| Crystal | Space group | Case | Functional | Remark | Result |
|---|---|---|---|---|---|
| VTiGe2 | No. 71 | - | revTPSS | - | DOS within ~0.4 eV of E_F 0.621 states/eV per atom |
| ordered Sr3Sn0.5Ge0.5O | No. 123 | superlattice, 1/1 stacking | GGA-PBEsol | - | ΔH_f -1.52 eV/atom |
| TmFe2Ge2 | I4/mmm | - | PET-OMat-S (machine-learned potential) | doubtful: it relaxed to a cell whose proportions differ from the given one's by over 8% | ΔH_f -0.45 eV/atom |
| MoSeTe | - | two-dimensional structure, 2L, θ = 0°, Se-over-hollow registry | DFT-LDA | doubtful | ionisation energy 4.34 eV |